Computed values

We ran WC on L10 NiPt (at 8 GPa) and found that its N(E) within ~0.2 eV of E_F is 1.863 states/eV per atom.
When trigonal AlInSb₂ (P3m1) (+1.5% uniaxial strain along [11-20]) is calculated with GLLB-SC, the theoretical direct band gap is 0.790 eV.
When CuPt-ordered InGaSb2 (R3m) is calculated with PBEsol, the cell volume per atom is 31 Å³/atom.
When beta-NaS (P63/mmc) (-1% uniaxial strain along [0001]) is calculated with GW (G0W0 from PBE), the theoretical direct band gap is 2.917 eV.
We ran PBEsol on rhombohedral Al₂GaInO₆ (R3) and found that its cell volume per atom is 10 Å³/atom.
When hexagonal Pd₁₀LaNa (P6/mmm) is calculated with PBEsol, the a-axis lattice constant is 5.278 Å, the length of lattice vector c is 8.746 Å, the D_calc is 9.650 g/cm3 and the mean nearest-neighbour distance is 2.716 Å.
We ran PBE on spinel CdCr2S4 (Fd-3m) (spins ferromagnetic) (remark: doubtful: it includes the strain energy of another functional's geometry) and found that its formation energy from the elements is -0.9 eV/atom.
When trigonal Sn₄SiGe₃ (P3m1) (+1.5% biaxial strain in the (0001) plane) is calculated with PBEsol, the elastic strain energy is 4.149 meV atom⁻¹ and the mean biaxial stress (tension positive) is 1.740 GPa.
When monoclinic W₂HgMgO₈ (P2) is calculated with PET-OMat-S (machine-learned potential), the cell volume per atom is 13 Å³/atom.
When 3R-RhCuO₂ (+1.6% uniaxial strain along [1-100], other dimensions held) is calculated with GLLB-SC (remark: doubtful), the hole conductivity effective mass (directional harmonic mean) is 2.142 mₑ.
When V2Mn2Fe11Ge5 (R-3m) is calculated with PBE, the formation energy from the elements is -0.2 eV/atom.
When monoclinic Al₄P₃As (Pm) is calculated with RPBE+D3 (remark: doubtful), the m_e* is 0.33 mₑ.